Calculated properties

When the reaction Ir(MeCp)(cod)* → Ir(cod)* + (MeCp)* on Ir(111) precovered with 3.7 NH per nm² (1.61 nm² cell, cod: 1,5-cyclooctadiene) is calculated with harmonic transition-state theory on optB88-vdW//rev-vdW-DF2 (remark: the same calculation in rev-vdW-DF2 missed its lab check on clean surfaces' barriers; the layer has a lower arrangement that the search missed; the barrier may be too high, as the path starts above the reactants' lowest state; the search may have missed a lower arrangement of the layer; the saddle is mainly another motion than the bond's breaking; may be too fast, as any rise to the separated fragments isn't counted), the log10 k_fwd (s⁻¹) at 200 °C is -2.2, the log10 k_fwd (s⁻¹) at 300 °C is 0.4, the log10 k_fwd (s⁻¹) at 400 °C is 2.3 and the log10(reaction probability per collision from the gas) at 300 °C, site blocking by the layer ignored is -6.7.

We ran harmonic transition-state theory on rev-vdW-DF2 on the reaction Ru(EtCp)2* → Ru(cyclo[C(CHCH3)CHCHCHCH])(EtCp)* + H* on Al-terminated RuAl(100) precovered with 4.3 C2H5 per nm² (1.61 nm² cell) (remark: this method missed its lab check on clean surfaces' barriers; may be too fast, as any rise to the separated fragments isn't counted) and found that its log10 k_fwd (s⁻¹) at 200 °C is -3.8, its log10 k_fwd (s⁻¹) at 300 °C is -1.0, its log10 k_fwd (s⁻¹) at 400 °C is 1.0 and its log10(reaction probability per collision from the gas) at 300 °C, site blocking by the layer ignored is -14.3.

When the reaction N2* → 2 N* on Al-terminated Ni2Al3(10-11) is calculated with harmonic transition-state theory on r2SCAN+rVV10//rev-vdW-DF2 (remark: the same calculation in rev-vdW-DF2 missed its lab check on barriers), the log10 k_fwd (s⁻¹) at 200 °C is 1.2, the log10 k_fwd (s⁻¹) at 300 °C is 3.3, the log10 k_fwd (s⁻¹) at 400 °C is 4.7, the log10 of the backward rate constant in site⁻¹ s⁻¹ at 300 °C and unit coverages is -27.0 and the log10 of the reaction probability per incident gas molecule at 300 °C is -1.9.

When the reaction NH2NH* → NH2* + NH* on Rh(100) is calculated with harmonic transition-state theory on rev-vdW-DF2 (remark: this method missed its lab check on barriers), the log10 k_fwd (s⁻¹) at 200 °C is 8.7, the log10 k_fwd (s⁻¹) at 300 °C is 9.6, the log10 k_fwd (s⁻¹) at 400 °C is 10.2 and the log10 of the backward rate constant in site⁻¹ s⁻¹ at 300 °C and unit coverages is -5.7.

When the reaction RuO(cymene)* → Ru(cymene)* + O* on Ru(10-15) precovered with 8.9 O per nm² (1.69 nm² cell, cymene: p-cymene) is calculated with harmonic transition-state theory on optB88-vdW//rev-vdW-DF2 (remark: the same calculation in rev-vdW-DF2 missed its lab check on clean surfaces' barriers; the layer rearranges into a higher form than its reference, and a lower one may exist; the layer has a lower arrangement that the search missed; the search may have missed a lower arrangement of the layer), the log10 k_fwd (s⁻¹) at 200 °C is 10.6, the log10 k_fwd (s⁻¹) at 300 °C is 11.0 and the log10 k_fwd (s⁻¹) at 400 °C is 11.2.

We ran harmonic transition-state theory on RPBE//rev-vdW-DF2 on the reaction CH3NH* → CH3* + NH* on Al/Cu-terminated η2-CuAl(001) (axes b < c < a) and found that its log10 k_fwd (s⁻¹) at 200 °C is -8.7, its log10 k_fwd (s⁻¹) at 300 °C is -4.7, its log10 k_fwd (s⁻¹) at 400 °C is -1.8 and its log10 of the backward rate constant in site⁻¹ s⁻¹ at 300 °C and unit coverages is -7.6.

When the elementary step CH3Cl* + * → CH3* + Cl* on Mo5Si3(110) with Si termination is calculated with harmonic transition-state theory on RPBE//rev-vdW-DF2 (remark: the reactant is unbound in this method, so this means little), the log10 k_fwd (s⁻¹) at 200 °C is 11.1, the log10 k_fwd (s⁻¹) at 300 °C is 11.6 and the log10 k_fwd (s⁻¹) at 400 °C is 12.0.

When the reaction Mo(CH2CHCHCH2)3* → Mo(CH2CHCHCH2)2(CH2CHCHCH)* + H* on Mo(110) precovered with 11.4 O per nm² (1.75 nm² cell) is calculated with harmonic transition-state theory on optB88-vdW//rev-vdW-DF2 (remark: the same calculation in rev-vdW-DF2 missed its lab check on clean surfaces' barriers; the layer has a lower arrangement that the search missed; a lower path may have been missed; may be too fast, as any rise to the separated fragments isn't counted), the log10 k_fwd (s⁻¹) at 200 °C is 6.8, the log10 k_fwd (s⁻¹) at 300 °C is 7.9 and the log10 k_fwd (s⁻¹) at 400 °C is 8.7.

We ran harmonic transition-state theory on RPBE//rev-vdW-DF2 on the reaction CHOH* → COH* + H* on Al-terminated NiAl(100) and found that its log10 k_fwd (s⁻¹) at 200 °C is 1.5, its log10 k_fwd (s⁻¹) at 300 °C is 3.7, its log10 k_fwd (s⁻¹) at 400 °C is 5.2 and its log10 of the backward rate constant in site⁻¹ s⁻¹ at 300 °C and unit coverages is 3.1.

We ran harmonic transition-state theory on rev-vdW-DF2 on the reaction NiCp(NO)* → Ni(cyclo[CCHCHCHCH])(NO)* + H* on Ni/Si-terminated NiSi(111) precovered with 1.9 (Cp) per nm² (1.54 nm² cell) (remark: this method missed its lab check on clean surfaces' barriers; may be too fast, as any rise to the separated fragments isn't counted) and found that its log10 k_fwd (s⁻¹) at 200 °C is -0.7, its log10 k_fwd (s⁻¹) at 300 °C is 1.6, its log10 k_fwd (s⁻¹) at 400 °C is 3.3 and its log10(reaction probability per collision from the gas) at 300 °C, site blocking by the layer ignored is 0.0.

We ran harmonic transition-state theory on optB88-vdW//rev-vdW-DF2 on the reaction NO* → N* + O* on Si/Ti-terminated C54-TiSi2(131) (axes a < b < c) (remark: the same calculation in rev-vdW-DF2 missed its lab check on barriers) and found that its log10 k_fwd (s⁻¹) at 200 °C is 10.1, its log10 k_fwd (s⁻¹) at 300 °C is 10.6, its log10 k_fwd (s⁻¹) at 400 °C is 11.0 and its log10 of the backward rate constant in site⁻¹ s⁻¹ at 300 °C and unit coverages is -17.7.

We ran harmonic transition-state theory on r2SCAN+rVV10//rev-vdW-DF2 on the reaction HfH(NH2)CpCl* → HfHCpCl* + NH2* on Hf/N-terminated HfN(100) (remark: the same calculation in rev-vdW-DF2 missed its lab check on barriers) and found that its log10 k_fwd (s⁻¹) at 200 °C is 3.5, its log10 k_fwd (s⁻¹) at 300 °C is 5.1, its log10 k_fwd (s⁻¹) at 400 °C is 6.3 and its log10 of the backward rate constant in site⁻¹ s⁻¹ at 300 °C and unit coverages is 10.9.